First-principles data

- low-density a-InGaZnO4 (ρ = 4.75 g/cm³), In atom (bonded to 5 O; 3.91 Å from the defect) at an O vacancy (charge +2; the missing O was bonded to 3 In; nearest metals In at 2.3 Å, In at 2.5 Å, In at 2.7 Å, Ga at 3.2 Å and Ga at 3.6 Å): HSE06 on r²SCAN geometries (remark: such values missed their lab check, which had only other elements; a learned potential made the glass; the sign means little, as η is near 1) ¹¹⁵In quadrupolar coupling constant C_Q 194 MHz